Calculated properties

1. As2Te (space group P-3m1, #164): HSE electronic band gap at the HSE06 level 0.00 eV
2. BaFe2O4 (space group F-43m): r²SCAN+U highest magnetic moment on any atom 3.62 Bohr magnetons, Js 0.00 T, energy of the lowest non-ferromagnetic order relative to the ferromagnetic state -453.4 meV per magnetic atom; vs lab value: BaFe2O4 (Cmc21): ordered moment = 4.58 μB (for Fe)
3. Pd3Si2Y (space group Imma, #74): r²SCAN net magnetic moment μ 0.00 μB/atom
4. As2K3Mn (space group Ibam, #72): r²SCAN volumetric mass density 2.80 g/cm³, energy above the lowest-energy combination of other phases 64 meV per atom, atomization energy per atom 2.46 eV atom⁻¹, N(EF) 0.22 per eV per atom
5. KBaCoF6 (space group R-3m): r²SCAN+U formation energy from the elements -3.10 eV atom⁻¹
6. alpha-GaO4P (space group P3_121, #152): r²SCAN volumetric mass density 3.55 g/cm³, energy above the lowest-energy combination of other phases -60 meV per atom, atomization energy per atom 5.24 eV atom⁻¹; vs lab value: density = 3.567 g/cm³ (trigonal)
7. Ca2TiO4 (space group I4/mmm): r²SCAN+rVV10 V/N 12.3 Å3/atom
8. In4Sr (space group C2/m, #12): r²SCAN spin polarization of the current (negative for minority spin) 0.0 %